First-principles data

## NiAs-type magnesium telluride, silicon atom occupying a tellurium lattice site, 1 in 24
TM results
total spin moment m$_{s}$ of the cell: 1.993 μB
maximum spin magnetic moment on a single atom: 0.346 μB

## rubidium calcium trichloride (RbCaCl$_{3}$) [R3c, No. 161], neutral calcium on the rubidium site, 40-atom cell
r2SCAN results
total spin moment m$_{s}$ of the cell: 1 μB
maximum spin magnetic moment on a single atom: 0.180 μB